First-principles data

r2SCAN ΔSCF run on low-density amorphous structure of InGaZnO4 at 5.53 grams per cubic centimetre, nearest metal to an H on metal at an O vacancy holding two H (charge 0) (remark: not checked against measurements; a learned potential made the glass; some sites include a lasting rearrangement of the glass) finished: Zn 2p BE shift vs. the defect-free film's Zn mean (highest of 4 sites occupied by Zn) = 0.49 eV, 1σ of the Zn 2p CLS (N = 4 sites with Zn as that atom) = 0.25 eV